Calculated properties

hybrid DFT (HSE06) run on 3C-SiC, O_C-V_Si associate, 3C polytype, charge +1, spin 3/2, about C3v symmetry, nucleus: Si with 4 C at 1.88 to 1.89 Å, 4.61 Å from the atom with the most spin, mean of 6 alike (remark: a state with opposed spins is lower; not HSE06's ground state; the isotropic part lacks core polarization) finished: eigenvalue of A(²⁹Si) closest to zero = -1.70 MHz, intermediate-magnitude principal value of the ²⁹Si hyperfine tensor = -1.76 MHz, ²⁹Si principal hyperfine coupling constant of largest magnitude = -3.05 MHz
hybrid DFT (HSE06) run on c-Si, Osᵢ, charge -1, spin 1/2, about D2d symmetry, nucleus: Si with 4 Si at 2.35 to 2.38 Å and 1 Os at 2.70 Å, 2.7 Å from the atom with the most spin, mean of 4 alike (remark: rough, as it's sensitive to the k-mesh; the isotropic part lacks core polarization) finished: eigenvalue of A(²⁹Si) closest to zero = 9.59 MHz, intermediate-magnitude principal value of the ²⁹Si hyperfine tensor = 10.2 MHz, ²⁹Si principal hyperfine coupling constant of largest magnitude = 10.9 MHz
hybrid DFT (HSE06) run on α-quartz SiO2 [P3221], F on O's site next to a vacancy of Si, charge -2, spin 1/2, about C1 symmetry, nucleus: Si with 4 O at 1.61 to 1.62 Å, 4.23 Å from the atom with the most spin (remark: HSE06, which gave the structure, may spread the hole too far; the isotropic part lacks core polarization) finished: eigenvalue of A(²⁹Si) closest to zero = -3.23 MHz, intermediate-magnitude principal value of the ²⁹Si hyperfine tensor = -3.28 MHz, ²⁹Si principal hyperfine coupling constant of largest magnitude = -4.83 MHz
hybrid DFT (HSE06) run on zircon-type HfSiO₄, N_O-V_O associate, charge +2, spin 1/2, about Cs symmetry, nucleus: Si with 3 O at 1.63 Å and 1 N at 1.77 Å, 1.77 Å from the atom with the most spin (remark: the isotropic part lacks core polarization) finished: eigenvalue of A(²⁹Si) closest to zero = 30.1 MHz, intermediate-magnitude principal value of the ²⁹Si hyperfine tensor = 31.1 MHz, ²⁹Si principal hyperfine coupling constant of largest magnitude = 33.5 MHz
hybrid DFT (HSE06) run on beta-Si₃N₄, C_N-C_Si associate, charge 0, spin 1/2, on the N site with 3 Si at a mean 1.73 Å, about Cs symmetry, nucleus: Si with 3 N at 1.72 to 1.75 Å and 1 C at 1.86 Å, 1.86 Å from the atom with the most spin (remark: the isotropic part lacks core polarization) finished: eigenvalue of A(²⁹Si) closest to zero = 37.7 MHz, intermediate-magnitude principal value of the ²⁹Si hyperfine tensor = 41.6 MHz, ²⁹Si principal hyperfine coupling constant of largest magnitude = 44.0 MHz
hybrid DFT (HSE06) run on sinoite (Si₂N₂O), V_Si, charge -1, spin 1/2, about C1 symmetry, nucleus: Si with 1 O at 1.63 Å and 3 N at 1.71 to 1.74 Å, 1.71 Å from the atom with the most spin, the higher in isotropic coupling's size of 2 such (remark: this charge is never the stable one; the isotropic part lacks core polarization) finished: eigenvalue of A(²⁹Si) closest to zero = 29.5 MHz, intermediate-magnitude principal value of the ²⁹Si hyperfine tensor = 31.8 MHz, ²⁹Si principal hyperfine coupling constant of largest magnitude = 32.1 MHz